{"compound": "wurtzite AlN", "space_group": "P63mc", "system": "Li on Al's site next to Y on Al's site", "method": "r²SCAN", "remark": "the host may rearrange around Li_Al–Y_Al(+2); the host may rearrange around Li_Al–Y_Al(+1)", "transition level above valence band (+2/+1) [eV]": -0.36}
{"compound": "orthorhombic tin monosulfide", "space_group": "No. 62", "system": "Sb_{Sn}", "method": "HSE06", "remark": "further charges may be stable", "transition level above valence band (+1/0) [eV]": 1.18, "transition level below conduction band (+1/0) [eV]": 0.00}